Relaxed structures from a DFT study of interstitial O near the interface of HfO2/SiO2 on Si(110)

They can include metastable forms and reference structures, such as a clean host or a free molecule. Learned potentials proposed many of the starting structures, and made any amorphous part.

A periodic cell (H8Hf68O261Si244, charge -2), relaxed in HSE06:
581
Lattice="10.8885 11.549 0 -10.8885 11.549 0 -0.6497 0.8591 35.8661" pbc="T T T"
Si 2.371 5.861 0.136
Si 2.524 9.832 0.2
Si 2.392 17.398 0.184
Si -2.895 6.019 0.263
Si 1.133 7.906 0.312
Si -4.203 7.992 0.28
Si 6.725 7.967 0.268
Si -8.344 9.858 0.25
Si 7.902 10.037 0.336
Si 6.76 15.512 0.348
Si -2.861 17.536 0.342
Si 1.165 19.453 0.317
Si -3.013 10.057 0.359
Si -4.143 15.528 0.41
Si 1.1 3.94 0.528
Si -9.654 11.775 0.55
Si 6.498 11.929 0.529
Si -4.416 11.951 0.537
Si 8.108 13.596 0.503
Si -8.303 13.692 0.462
Si 2.585 13.68 0.483
Si 1.239 11.763 0.565
Si -2.807 13.614 0.576
Si 1.103 15.485 0.558
Si 3.899 5.97 2.067
Si 3.918 17.51 2.092
Si -5.602 7.913 2.2
Si 5.297 7.904 2.177
Si -7.023 9.799 2.24
Si 3.873 9.794 2.191
Si -1.566 5.978 2.256
Si -0.188 7.916 2.285
Si -1.572 9.858 2.279
Si -5.567 15.626 2.304
Si 5.351 15.617 2.275
Si -1.551 17.531 2.321
Si -0.167 19.467 2.291
Si -1.559 21.404 2.267
Si -0.117 0.171 2.447
Si -1.449 2.097 2.408
Si -0.198 4.06 2.439
Si 5.173 11.747 2.4
Si -5.733 11.757 2.41
Si -1.446 13.641 2.45
Si -6.978 13.73 2.386
Si 3.932 13.725 2.386
Si -0.114 11.71 2.464
Si -0.197 15.604 2.465
Si 2.578 5.993 4.107
Si 2.586 17.535 4.121
Si -2.888 5.996 4.199
Si -4.279 7.894 4.167
Si 1.175 7.895 4.206
Si 6.606 7.895 4.16
Si -8.332 9.795 4.213
Si -2.905 9.811 4.219
Si 2.565 9.791 4.183
Si 7.989 9.807 4.205
Si -4.262 11.736 4.244
Si 6.633 11.731 4.238
Si 7.98 13.667 4.245
Si -4.24 15.622 4.241
Si 6.655 15.62 4.225
Si -2.893 17.547 4.235
Si 1.183 19.44 4.216
Si 1.194 4.095 4.304
Si -9.652 11.735 4.31
Si 1.246 11.73 4.319
Si -8.363 13.71 4.273
Si -2.913 13.668 4.274
Si 2.54 13.704 4.274
Si 1.205 15.636 4.319
Si -1.538 5.99 6.131
Si 3.904 5.981 6.088
Si -5.614 7.89 6.103
Si 5.272 7.892 6.095
Si -6.958 9.813 6.133
Si 3.927 9.812 6.118
Si 5.274 11.746 6.143
Si -5.613 15.612 6.142
Si 5.282 15.61 6.133
Si 3.909 17.526 6.097
Si -1.539 21.357 6.14
Si -1.532 2.13 6.17
Si -0.176 4.069 6.215
Si -0.157 7.896 6.151
Si -1.539 9.811 6.15
Si -5.617 11.75 6.152
Si -0.174 11.741 6.17
Si 10.709 11.742 6.159
Si -6.965 13.686 6.156
Si -1.531 13.677 6.191
Si 3.93 13.684 6.159
Si -0.174 15.615 6.227
Si -1.537 17.536 6.154
Si -0.157 19.441 6.151
Si -2.905 5.984 8.038
Si -4.285 7.889 8.033
Si 6.601 7.889 8.027
Si -9.67 11.744 8.024
Si 1.219 11.744 8.037
Si 1.203 4.052 8.134
Si 2.572 5.967 8.061
Si 1.222 7.906 8.062
Si -8.311 9.823 8.065
Si -2.92 9.809 8.071
Si 2.577 9.824 8.059
Si 7.967 9.808 8.059
Si -4.264 11.753 8.07
Si 6.624 11.753 8.06
Si -8.323 13.681 8.072
Si -2.895 13.679 8.119
Si 2.568 13.681 8.075
Si 7.993 13.68 8.098
Si -4.26 15.6 8.066
Si 1.201 15.598 8.146
Si 6.631 15.602 8.058
Si -2.91 17.532 8.05
Si 2.571 17.513 8.065
Si 1.223 19.452 8.056
Si -1.473 5.998 9.896
Si 5.239 7.888 9.948
Si -0.196 11.728 9.877
Si -1.48 17.545 9.905
Si -0.198 23.278 9.86
Si -1.488 2.125 10.005
Si 3.907 5.934 10.029
Si -5.65 7.886 9.952
Si -0.14 7.92 9.974
Si -6.987 9.826 10.029
Si -1.543 9.817 9.982
Si 3.9 9.827 10.026
Si -5.629 11.753 9.981
Si 5.259 11.753 9.971
Si -7.003 13.686 10.02
Si -1.493 13.669 10.029
Si 3.883 13.686 10.024
Si -5.59 15.577 10.004
Si 5.298 15.578 9.998
Si 3.906 17.48 10.029
Si -0.146 19.466 9.958
Si -1.543 21.366 9.966
Si -0.161 4.072 10.066
Si -0.169 15.619 10.076
Si -9.773 11.733 11.743
Si -2.8 6.002 11.783
Si -4.188 7.877 11.771
Si 6.698 7.883 11.77
Si 1.11 11.727 11.765
Si 6.665 11.77 11.838
Si -8.521 13.714 11.85
Si -4.035 15.568 11.793
Si 6.852 15.578 11.787
Si -2.811 17.549 11.788
Si 1.235 7.868 11.889
Si -2.862 9.823 11.944
Si 8.032 9.828 11.93
Si -4.231 11.764 11.857
Si 2.354 13.716 11.851
Si 1.235 19.411 11.862
Si 2.54 5.942 11.987
Si -8.382 9.839 11.959
Si 2.515 9.843 11.968
Si -2.79 13.599 11.995
Si 8.097 13.611 11.963
Si 2.538 17.486 11.984
Si 1.028 4.068 12.124
Si 1.017 15.618 12.132
Si -5.518 15.65 13.512
Si 5.369 15.657 13.509
Si -5.741 11.968 13.616
Si 5.15 11.991 13.586
Si -7.046 13.886 13.595
Si 3.835 13.9 13.584
Si -5.5 8.009 13.672
Si 5.385 8.014 13.673
Si -6.802 9.908 13.727
Si 4.1 9.93 13.736
Si -0.148 11.699 13.715
Si -0.141 23.283 13.688
Si -1.615 5.998 13.79
Si 4.077 6.008 13.793
Si -0.085 7.787 13.804
Si -1.624 17.542 13.79
Si 4.072 17.56 13.79
Si -0.089 19.326 13.765
Si -1.393 21.245 13.831
Si -1.42 9.677 13.859
Si -1.685 1.909 14.094
Si -0.462 3.993 14.135
Si -1.678 13.432 14.134
Si -0.471 15.535 14.152
O -9.666 11.939 14.643
O 1.209 11.84 14.684
H 5.874 12.243 14.832
H -2.617 6.197 14.872
O -4.534 8.36 14.942
O 6.368 8.352 14.938
H -5.007 12.172 14.866
H -2.616 17.763 14.877
O -7.59 14.339 15.112
O 3.298 14.341 15.107
O 0.807 7.815 15.21
O -5.248 15.506 15.172
O 5.636 15.51 15.169
O 0.828 19.328 15.156
O 3.521 5.475 15.277
O -2.144 9.298 15.292
O -7.049 9.651 15.342
O 3.515 17.026 15.273
O -2.132 20.881 15.26
O 3.874 9.725 15.359
O -2.621 12.993 15.43
O 8.241 13.048 15.385
O 0.213 4.227 15.639
O 0.208 15.784 15.651
Si -6.766 15.582 15.839
Si 4.118 15.585 15.837
Si 7.279 9.25 15.925
Si -3.62 9.204 15.974
O 6.871 10.816 16.066
O -4.004 10.776 16.155
Si -9.613 11.553 16.202
Si 1.241 11.538 16.262
O 0.46 21.709 16.263
O 0.421 10.154 16.421
Si 0.911 20.179 16.52
Si 0.919 8.623 16.603
Si 7.632 12.148 16.624
Si -3.206 12.098 16.691
Si -7.452 9.884 16.872
Si 3.452 9.92 16.888
O -8.163 11.342 16.86
O 2.698 11.354 16.913
O -10.345 12.671 17.036
O 0.527 12.725 17.021
Si -0.184 4.48 17.182
O 2.434 8.684 17.163
Si -0.175 16.066 17.191
O 2.39 20.223 17.167
O -1.547 5.349 17.325
O 7.177 8.537 17.344
O -1.532 16.947 17.329
O -3.738 8.428 17.357
O -6.811 15.46 17.417
O 4.066 15.473 17.416
O 6.542 12.963 17.518
O 8.812 11.667 17.617
O -4.276 12.946 17.581
O -0.096 19.644 17.627
O -0.007 8.014 17.738
O -2.017 11.617 17.667
O -0.493 3.125 17.992
O 0.988 5.23 17.991
O -0.49 14.728 18.03
O 1.006 16.847 17.961
O -6.386 9.898 18.074
O 4.532 9.943 18.085
Si 0.505 1.941 18.405
Si 0.485 13.513 18.411
O -3.853 17.519 18.616
Si -2.274 5.749 18.696
O -3.86 5.898 18.66
Si -2.268 17.372 18.685
O -8.932 13.9 18.999
O 1.935 13.933 18.997
O -1.898 7.318 19.141
Si 6.525 13.374 19.1
O -1.903 18.942 19.124
Si -4.29 13.378 19.154
Hf -4.048 19.559 19.197
Si -0.406 19.608 19.192
Hf -3.996 7.955 19.253
Si -0.392 7.962 19.294
O 7.298 14.745 19.302
O -3.559 14.785 19.323
Hf 3.656 15.306 19.348
Hf -7.176 15.266 19.353
Hf -1.665 11.076 19.541
Hf 9.153 11.178 19.493
O -0.071 1.035 19.647
Si 1.205 5.453 19.607
O 4.743 7.92 19.629
Si 4.241 9.507 19.648
Si 1.242 17.142 19.562
O -6.075 7.95 19.716
Si -6.629 9.518 19.655
O -0.065 12.588 19.651
O 5.017 13.619 19.733
O 2.789 5.492 19.795
O -3.149 9.696 19.761
O -5.804 13.609 19.783
O 2.826 17.14 19.751
O 7.78 9.668 19.87
O 0.615 18.608 19.922
O -0.477 21.035 19.944
O 0.573 6.902 20.018
O -0.486 9.377 20.045
O -3.481 12.244 20.03
O 7.292 12.195 19.962
O -1.905 4.983 20.066
O 2.768 9.877 20.127
O -1.911 16.628 20.072
O -8.113 9.811 20.165
O -5.851 16.43 20.441
O 0.513 4.299 20.49
O 0.545 16.032 20.485
O 5.005 16.359 20.539
Hf -3.898 4.573 20.718
O 5.334 10.091 20.68
O -5.601 10.237 20.655
Hf -3.892 16.171 20.699
O -4.168 18.365 20.991
O -4.168 6.737 21.055
Hf 1.637 13.032 21.08
Hf -9.248 13.057 21.087
O -7.823 14.507 21.131
O 3.017 14.535 21.119
Hf 4.508 6.701 21.426
O 9.081 11.322 21.523
Hf 4.596 18.236 21.478
Hf -3.925 10.819 21.582
Hf 6.963 10.801 21.601
O -1.785 11.16 21.581
O -7.69 12.055 21.8
O 3.211 12.054 21.787
Hf -0.821 4.827 21.944
Hf -0.776 16.488 21.941
O 3.063 7.995 21.971
O -10.126 11.221 21.984
O 0.766 11.288 22.009
Hf -6.258 13.657 22.038
Hf 4.615 13.681 21.952
O 6.418 14.586 22.047
O -4.512 14.701 22.048
O -1.359 7.183 22.074
Hf 2.42 10.032 22.131
O -1.305 18.95 22.096
O 3.223 19.588 22.11
Hf -8.323 10.051 22.173
Hf -0.824 21.009 22.221
O -3.19 9.124 22.354
O -2.895 4.972 22.503
Hf -1.066 9.322 22.514
O -2.878 16.669 22.515
O 5.668 12.017 22.572
O -3.004 20.794 22.586
O -5.219 11.994 22.66
O -1.386 2.976 22.786
O 3.469 5.606 22.781
O 1.041 13.743 22.809
O -1.314 14.736 22.794
O 3.471 17.183 22.834
Hf -3.156 18.736 22.822
O 1.074 2.161 22.851
O 0.671 5.516 22.917
O 1.016 20.365 22.938
Hf -3.078 7.032 23.031
O 0.9 8.78 22.965
O 0.653 17.215 22.99
O 5.627 7.467 23.077
Hf -0.707 0.935 23.247
O -5.204 7.309 23.201
Hf -0.767 12.52 23.211
Hf 1.812 6.996 23.415
O -2.693 12.77 23.49
Hf 1.897 18.598 23.511
O 3.74 10.025 23.727
O -7.103 14.482 23.737
O 3.777 14.467 23.704
Hf -3.251 14.647 23.698
O -6.972 10.042 23.792
Hf 7.607 14.502 23.772
O 8.261 12.541 23.859
O -1.035 22.068 23.865
O -1.075 10.653 24.01
O -2.006 8.35 24.405
O 6.274 10.165 24.535
Hf 4.91 11.69 24.496
O 6.024 16.127 24.521
O -4.918 16.297 24.485
Hf 4.072 16.366 24.536
Hf -5.911 8.503 24.64
Hf 4.879 8.538 24.615
Hf -5.743 11.675 24.645
Hf -6.89 16.441 24.561
O -4.436 10.086 24.72
Hf 1.883 13.905 24.707
O -2.38 5.994 24.771
O 3.362 7.138 24.788
O 6.044 13.376 24.784
O -4.765 13.459 24.819
Hf -8.903 13.844 24.76
O -2.525 18.318 24.757
O 3.426 18.701 24.935
O -10.62 12.672 25.011
O 0.11 12.883 25.003
O 3.066 12.352 25.186
O 2.119 4.253 25.323
O 0.7 6.714 25.276
Hf 8.297 10.562 25.333
O -7.61 12.338 25.28
O 2.13 15.876 25.259
O 0.751 18.414 25.396
Hf -2.432 10.114 25.591
O -2.92 15.15 25.666
O -2.963 3.323 25.755
Hf -1.1 7.205 25.94
O -4.887 7.026 26.018
Hf -3.745 17.07 26.028
O -5.036 18.686 25.991
O -1.177 20.777 25.965
Hf -3.7 5.279 26.131
Hf -1.048 18.913 26.129
O -2.012 11.866 26.357
O 8.957 11.988 26.445
O -0.707 9.128 26.475
O 4.518 9.293 26.546
O 5.153 11.786 26.547
O -6.263 9.21 26.615
O 3.855 5.487 26.68
O -5.506 11.788 26.714
Hf 6.414 13.721 26.744
Hf -4.395 13.97 26.741
O 3.983 16.911 26.66
Hf 1.807 17.237 26.806
Hf 1.675 5.733 26.876
O -9.224 13.528 26.888
O 1.596 13.646 26.86
O 7.35 9.884 26.978
Hf -10.931 12.005 27.034
Hf -0.165 12.136 26.994
O 1.63 10.876 27.248
O 4.388 14.049 27.233
O -2.294 6.17 27.35
O -3.406 9.595 27.26
Hf 3.163 12.311 27.343
O -6.434 14.122 27.253
O -2.293 17.752 27.342
Hf -6.346 7.298 27.432
Hf 4.415 7.429 27.436
O -9.077 10.791 27.382
Hf -7.549 12.331 27.421
O -4.668 15.902 27.408
O 0.118 4.5 27.529
O 2.427 7.663 27.488
O 6.3 15.605 27.547
O 0.166 16.291 27.557
O 2.522 19.064 27.641
O 0.07 7.05 27.848
Hf 5.75 10.308 27.879
Hf 0.864 9.039 27.995
Hf -5.079 10.166 27.969
O -0.095 19.009 28.01
Hf 1.211 20.57 28.299
O 6.75 12.63 28.409
O -0.509 13.431 28.383
Hf 4.419 15.684 28.419
Hf -6.502 15.809 28.404
O -0.373 1.672 28.481
O 2.434 4.573 28.496
O -0.51 10.631 28.546
O -3.954 13.292 28.517
O 2.478 16.1 28.464
O -0.43 21.957 28.523
Hf 1.056 3.003 28.651
Hf 1.024 14.616 28.662
Hf -1.087 5.598 28.922
O 5.353 8.592 28.884
O -5.569 8.483 28.974
O 4.168 11.395 28.951
Hf -1.117 17.251 28.97
O 4.995 17.567 28.995
O -6.029 17.698 29.031
O -6.525 11.424 29.055
O -8.217 13.355 29.262
O 2.552 13.356 29.259
O -2.644 4.6 29.705
O -2.905 11.309 29.703
O -2.611 16.148 29.691
O 1.473 8.898 29.893
Si -1.419 10.675 29.867
O 8.144 11.152 29.852
Si 7.276 12.51 29.94
Si -1.231 22.164 29.924
Si -3.557 12.771 29.971
O 0.192 4.255 30.123
O 0.211 15.912 30.131
O 1.853 20.514 30.105
O -1.72 9.166 30.252
O 4.668 14.755 30.314
O -6.233 14.923 30.323
Hf 4.038 12.619 30.521
O 8.218 13.691 30.47
O -1.137 6.734 30.563
Hf -5.498 7.169 30.623
Hf 5.31 7.342 30.587
Hf -6.774 12.72 30.588
O -1.372 20.728 30.57
O -2.507 13.754 30.68
O -1.258 18.265 30.663
O 5.971 12.321 30.861
O -4.85 12.575 30.909
O -3.699 19.333 30.938
O -0.313 23.089 30.873
Si -2.751 3.671 30.999
O -3.646 7.505 31.049
O -0.569 11.473 30.976
Si -2.084 7.885 31.139
Si -2.698 15.317 31.06
O 3.795 8.421 31.181
Si -2.127 19.481 31.236
Si 2.191 8.508 31.286
O -6.832 8.327 31.458
Si 2.469 20.026 31.527
Si 0.042 3.864 31.695
O 0.394 13.876 31.654
Si 0.053 15.466 31.692
Si 5.184 15.528 31.694
Si -5.683 15.679 31.696
O 4.83 17.074 31.664
O -5.99 17.239 31.702
O 0.505 2.312 31.758
O 1.668 7.071 31.855
O 6.778 15.372 31.856
O -4.088 15.494 31.853
O 1.804 18.604 31.934
O -1.529 3.964 32.053
O 3.231 11.769 32.095
O -1.491 15.682 32.105
O -7.568 11.817 32.16
Si -11.035 12.438 32.179
Si -0.269 12.482 32.171
O 1.832 9.552 32.474
O 1.043 4.689 32.657
O -1.841 8.343 32.682
O -8.808 9.514 32.693
O 1.11 16.211 32.665
O 4.419 14.639 32.835
O -6.439 14.758 32.834
O -2.038 19.76 32.834
O 9.313 12.625 32.922
O -1.636 12.731 32.989
Si 1.23 6.231 33.139
Si 2.199 10.999 33.065
Si -8.551 11.031 33.166
O -9.995 11.751 33.192
O 0.822 11.834 33.16
Si 1.299 17.741 33.185
O -0.222 6.616 33.718
O -0.164 18.17 33.688
Si -1.342 7.706 34.051
Si -1.327 19.174 34.124
O 2.236 6.45 34.426
Si -6.52 14.667 34.449
Si 8.959 12.694 34.488
Si 4.348 14.605 34.452
O 2.277 17.947 34.488
O 2.691 10.817 34.624
Si -1.957 12.743 34.551
O -8.09 10.931 34.737
O -2.544 6.954 34.831
H 5.183 8.78 34.938
O 8.172 11.331 34.896
O -2.738 11.366 34.93
O 8.131 14.031 34.904
O 2.81 14.623 34.949
O -8.063 14.651 34.938
H -5.755 8.827 34.957
O -0.678 8.845 34.997
O 5.021 13.238 35.022
O -5.843 13.295 35.01
O -2.775 14.078 34.978
O -5.774 16.005 35.001
O 5.11 15.951 34.965
O -2.412 18.352 34.994
O -0.653 20.36 35.007
O -0.531 1.265 35.251
H -0.514 4.603 35.278
O -0.551 12.836 35.299
H -0.49 16.162 35.289
